According to PBEsol, Pt$_{2}$Cu$_{3}$ [I4/mmm, no. 139] has a formation energy of -0.11 eV/atom.

According to MACE-MPA-0 (machine-learned potential), CuNi$_{5}$Mn$_{2}$ [I4/mmm, no. 139] has a formation energy of -0.11 eV/atom.

According to PET-OMAD-S (machine-learned potential), CdAg3 [Pnma] has a formation energy of -0.05 eV/atom.

According to r²SCAN, Ca$_{2}$MgHgBi$_{4}$ [I$\bar{4}$m2, no. 119] has a formation energy of -0.53 eV/atom.

According to r²SCAN, Sb$_{2}$PBi [I$\bar{4}$2d, no. 122] has a formation energy of 0.30 eV/atom.

At the rev-vdW-DF2 level, H2CdF4 [C2/m] shows a formation energy of -1.85 eV/atom.

At the SevenNet-l3i5 (machine-learned potential) level, RuNi$_{2}$Al$_{3}$ [P$\bar{3}$m1, no. 164] shows a formation energy of -0.71 eV/atom.

According to vdW-DF-cx, Ba$_{2}$CdSeO$_{6}$ [Fm$\bar{3}$m, no. 225] has a formation energy of -1.81 eV/atom.

According to PBEsol, Mg$_{2}$GeSe$_{4}$ [Fd$\bar{3}$m, no. 227] has a formation energy of -0.73 eV/atom.

At the HSE06 level, SnAl$_{2}$GeP$_{4}$ [Amm2, no. 38] (Amm2 atomic arrangement with 100% mixed pairs) (remark: doubtful: it includes the strain energy of another functional's geometry) shows a formation energy of -0.19 eV/atom.

At the MS0 level, Ni$_{4}$ZnGaN$_{2}$ [P$\bar{6}$m2, no. 187] (remark: doubtful: it includes the strain energy of another functional's geometry) shows a formation energy of 0.17 eV/atom.

At the rSCAN level, Cs$_{2}$GeClBr$_{3}$ [Immm, no. 71] shows a formation energy of -1.58 eV/atom.

At the rVV10 level, TiMoReS$_{6}$ [P3m1, no. 156] shows a formation energy of -0.88 eV/atom.

According to r²SCAN-L, Ti2PdAg [Fm-3m] has a formation energy of -0.12 eV/atom.

At the PBEsol level, Zn$_{3}$InAlS$_{6}$ [R3, no. 146] shows a formation energy of -0.80 eV/atom.

According to WC, SrPbW$_{2}$O$_{8}$ [I$\bar{4}$, no. 82] (remark: doubtful: it includes the strain energy of another functional's geometry) has a formation energy of -2.40 eV/atom.

At the PET-OMat-S+D3(BJ) (machine-learned potential) level, AgGaTeS [I212121] shows a formation energy of -0.36 eV/atom.

According to rMS-RPBEl, GaSb3S3Te3 [Pm] (remark: doubtful: it includes the strain energy of another functional's geometry) has a formation energy of -0.11 eV/atom.

According to N12, TiCoIrAg [P4$_{2}$22, no. 93] (remark: doubtful: it includes the strain energy of another functional's geometry) has a formation energy of -0.11 eV/atom.

At the PBEsol level, BaTiAs2 [P63/mmc] shows a formation energy of -0.91 eV/atom.

According to PBEsol, BeZnGe$_{2}$N$_{4}$ [Aem2, no. 39] (remark: doubtful: it relaxed to a cell whose proportions differ from the given one's by over 8%) has a formation energy of -0.43 eV/atom.

According to optPBE-vdW, AuSnSb [P$\bar{4}$3m, no. 215] has a formation energy of -0.02 eV/atom.

According to LDA, Au$_{3}$PSe$_{4}$ [Pmn2$_{1}$, no. 31] (remark: doubtful: it includes the strain energy of another functional's geometry) has a formation energy of 0.11 eV/atom.

At the MS-B86bl level, Ba4Co [Pm-3m] shows a formation energy of 0.31 eV/atom.

At the r²SCAN-L level, Ru3Ni3GeSi5 [P4mm] shows a formation energy of -0.31 eV/atom.

According to vdW-DF2, CaYLi$_{2}$Sn$_{2}$ [P$\bar{3}$m1, no. 164] (remark: doubtful: it includes the strain energy of another functional's geometry) has a formation energy of -0.57 eV/atom.

At the MACE-MPA-0 (machine-learned potential) level, VCrAs2 [Pmc21] shows a formation energy of -0.33 eV/atom.

According to r²SCAN, Ca$_{2}$Ga$_{6}$SiGe [Amm2, no. 38] has a formation energy of -0.33 eV/atom.

At the MS-B86bl level, Al$_{4}$Bi$_{3}$Sb [I4mm, no. 107] (remark: doubtful: it relaxed to a cell whose proportions differ from the given one's by over 8%) shows a formation energy of 0.09 eV/atom.

According to PBEsol, PtPdNiGa [Pmmm] has a formation energy of -0.43 eV/atom.

At the mBEEF level, MoNbS4 [Pmmn] (remark: doubtful: it includes the strain energy of another functional's geometry) shows a formation energy of -0.94 eV/atom.

According to HSE06, Zn$_{6}$InO$_{8}$ [Fm$\bar{3}$m, no. 225] (remark: doubtful: it includes the strain energy of another functional's geometry) has a formation energy of -1.12 eV/atom.